Computed values

[HSE06] monoclinic HfO2 [P21/c], Ti on Hf's site next to interstitial N, net spin 1 μB at charge -2 and 0 μB at charge -3, in a metastable form at charge -2 (remark: one charge is never the lowest (negative U); the same atoms are lower as another defect; the host also self-traps holes; such barriers missed their lab check, and real ones can be far lower): Marcus capture barrier (hole capture at charge -3) = 0.18 eV
[transition-state theory on HSE06-D3(BJ)//r²SCAN+rVV10] α-cristobalite SiO2(101) with 4.9 Q3 silanols (single Si-OH) per nm², reaction O-Fe(iPr-amd)* + HCOOH → O-Fe(O2CH)* + HiPr-amd (co-reactant's ligand exchange; following O-H* + Fe(iPr-amd)2 → O-Fe(iPr-amd)* + HiPr-amd; the grafted Fe is bonded to one O and one OH of the surface; iPr-amd = N,N'-diisopropylacetamidinato), slab model with a 1.63 nm² lateral cell (remark: r2SCAN+rVV10 missed its lab check on barriers; a lower path may exist; the products lie above the transition state): log10 of the rate constant of crossing the barrier in s⁻¹ (from the adsorbed state, 100 °C) = 11.2, log10 of the rate constant of crossing the barrier in s⁻¹ (from the adsorbed state, 200 °C) = 11.6, log10 of the rate constant of crossing the barrier in s⁻¹ (from the adsorbed state, 300 °C) = 11.8, log10 of the rate constant of crossing the barrier in s⁻¹ (from the adsorbed state, 400 °C) = 12.0
[LC-ωPBE-D3(BJ)/SMD//B3LYP-D4 with no outer waters] the aqueous half-reaction [As(C6H4O2)(OH)4]⁻ + 2 H⁺ + 2 e⁻ ⇌ [AsO(C6H4O2)]⁻ + 3 H2O, ligand, in any protonation state: catecholate (remark: the same calculation in ωB97M-V/SMD missed its lab check; the method's mean absolute error on like measurements is 0.44 V): standard reduction potential vs SHE = 0.41 V
[LAK on r²SCAN geometries] InGaZnO4 (amorphous), Ga atom (bonded to 4 O; to 5 O without the defect; 3.47 Å from the defect) at an O vacancy holding one H (charge -1; as H on metal; the missing O was bonded to 3 In and 1 Zn; nearest metals In at 2.1 Å, In at 2.1 Å, In at 2.4 Å, Zn at 2.4 Å and Zn at 3.0 Å) (remark: such values missed their lab check; a learned potential made the glass; it may ionize in a larger cell; metals trap two of the electrons, and in HSE06 such forms are almost never as stable as charge +1): quadrupole coupling C_Q of ⁷¹Ga = -24.8 MHz
[RPBE//r²SCAN+rVV10] CaF2 (111), reaction Ca* + F* + Si(CH3)3(OCH3)(g) → Ca(OCH3)* + SiF(CH3)3(g) at a top Ca atom (originally bonded to 7 F), periodic surface cell, 1.52 nm² in area (remark: not checked against measurements): reaction energy of the ligand's uptake = 0.28 eV
[harmonic transition-state theory on RPBE//rev-vdW-DF2] reaction Ru(tmm)(CO)3* → Ru(CH2C(CH)CH2)(CO)3* + H* on Ru(10-15) precovered with 11.8 H per nm², 1.69 nm² cell, tmm: trimethylenemethane (remark: a ligand is bound by another atom than usual; may be too fast, as any rise to the separated fragments isn't counted): log10 of the forward rate constant in s⁻¹ (200 °C) = 2.7, log10 of the forward rate constant in s⁻¹ (300 °C) = 4.5, log10 of the forward rate constant in s⁻¹ (400 °C) = 5.8
[PBEsol ΔSCF on r²SCAN+rVV10 geometries] bare anatase TiO2(101), F atom (bonded to Ti of the surface) of reacted SiF4 (split into F3Si (on O and Ti) and F (on Ti)), coverage 0.86 per nm² (remark: its lab check passed, but had no case like this; other products may be lower): core-level F 1s binding energy (from the vacuum level of the adsorbate-free surface, calibrated to one measured line) = 689.35 eV
[r²SCAN+rVV10] Ca single atom on free-standing 1L h-BN with a four-atom vacancy cluster (one N plus three neighbours) terminated by 6 H, one per rim atom, at the relaxed adatom position (remark: this method missed its lab check): distance from the sheet's mid-plane = 2.85 Å
[ωB97M-V//ωB97X-D3(BJ)] gas-phase dissociation SeCl(OSiMe3)⁻ → SeCl⁻ + OSiMe3 (remark: not checked against measurements): dissociation energy at 0 K = 2.24 eV
[HSE06 on r²SCAN geometries] Ga2O3 (amorphous), Ga atom (bonded to 5 O and 1 H; to 4 O without the defect; 1.80 Å from the defect) at interstitial H (charge -1; as H on metal; nearest metals Ga at 1.7 Å, Ga at 1.8 Å, Ga at 2.6 Å, Ga at 2.9 Å and Ga at 3.2 Å) (remark: such values missed their lab check; a learned potential made the glass; usually not the lowest form at this charge): quadrupole coupling C_Q of ⁷¹Ga = -11.7 MHz
[harmonic transition-state theory on r²SCAN+rVV10//rev-vdW-DF2] dissociation of adsorbed HCHO into HCO* and H* on Ir(111) bearing 1.9 hexafluoroacetylacetonate per nm², 1.61 nm² cell, hfac: hexafluoroacetylacetonate (remark: the same calculation in rev-vdW-DF2 missed its lab check on clean surfaces' barriers; the saddle is mainly another motion than the bond's breaking): log10 of the forward rate constant in s⁻¹ (200 °C) = 11.6, log10 of the forward rate constant in s⁻¹ (300 °C) = 11.9, log10 of the forward rate constant in s⁻¹ (400 °C) = 12.0, log10 of the backward rate constant in s⁻¹ (300 °C, per site at unit coverages) = 5.0
[r2SCAN] Mo at the Cu/TiN coincidence phase boundary with (111) planes facing each other and N-terminated TiN, one solute atom per 0.66 nm², with TiN strained -2.4% and -2.4% to fit a 4:3 surface-cell match at 30° rotation (remark: not checked against measurements; an idealized interface, with no sites tried inside the TiN; the two sides sheared, so it depends on the coverage): free-surface segregation energy from a substitutional site in bulk Cu (negative if bound) (solute on the Cu fracture surface) = 0.03 eV